Simulation summary

| crystal | symmetry | method | result |
|---|---|---|---|
| Be2CaAs2 | P-3m1 | r²SCAN | electron mass (in the ab plane) 0.29 m_e; electron mass (along c) 6.1 m_e |
| As2OS2 | P1 | r²SCAN+rVV10 | electron mass (at 3° from b) 0.13 m_e; electron mass (at 13° from the normal to the ab plane) 1.2 m_e; electron mass (at 13° from a) 2.3 m_e |
| HoNd2Cs3Te6 | C2/m | r²SCAN+rVV10 | electron mass (along b) 0.42 m_e; electron mass (along a) 0.42 m_e; electron mass (normal to the ab plane) 0.63 m_e |
| ZnGdFrTe3 | Cmcm | r²SCAN+rVV10 | electron mass (along a) 0.81 m_e; electron mass (along c) 1.9 m_e; electron mass (along b) 8.2 m_e |
| ZrSnP2O8 | C2/m | r²SCAN | electron mass (along b) 1.3 m_e; electron mass (along c) 4.3 m_e; electron mass (along a) 13 m_e |
| Tm2LaRb3S6 | C2/m | r²SCAN+rVV10 | electron mass (along b) 0.54 m_e; electron mass (at 4° from the normal to the bc plane) 0.57 m_e; electron mass (at 4° from c) 0.68 m_e |
| Sn2PbCaS4 | P2/m | r²SCAN+rVV10 | electron mass (along b) 0.087 m_e; electron mass (along [101]) 0.14 m_e; electron mass (along [10−1]) 0.63 m_e |
| ZrCu2Cs2Se4 | C222 | r²SCAN+rVV10 | electron mass (along a) 0.44 m_e; electron mass (along c) 0.59 m_e; electron mass (along b) 1.3 m_e |
| Co2PbF8 | I-42m | r²SCAN+U | electron mass (in the ab plane) 5.6 m_e |
| NpIn2PbBr8 | P2/m | r²SCAN+rVV10 | electron mass (normal to the bc plane) 3.2 m_e |
| C18H12F4I2N2 | P-1 | r²SCAN+rVV10 | electron mass (at 18° from [1−10]) 1.2 m_e; electron mass (at 13° from [11−1]) 3.5 m_e; electron mass (at 19° from [111]) 3.9 m_e |
| Ag4GeO5 | I4 | r²SCAN | electron mass (in the ab plane) 0.29 m_e; electron mass (along c) 2.6 m_e |
| C6H7O3F | P1 | r²SCAN+rVV10 | electron mass (at 13° from [1−1−1]) 1.2 m_e; electron mass (at 8° from [1−11]) 1.8 m_e; electron mass (at 22° from [11−1]) 6.6 m_e |
| AcLiAsH | P4/nmm | r²SCAN | electron mass (in the ab plane) 0.23 m_e; electron mass (along c) 12 m_e |
| C10H6Te2 | P-1 | r²SCAN+rVV10 | electron mass (at 18° from a) 1.1 m_e; electron mass (at 18° from the normal to the ac plane) 2.5 m_e; electron mass (at 4° from the normal to the ab plane) 9.2 m_e |
| WAlCa2O6 | P21/c | r²SCAN+U | electron mass (along b) 1.2 m_e; electron mass (along a) 1.8 m_e |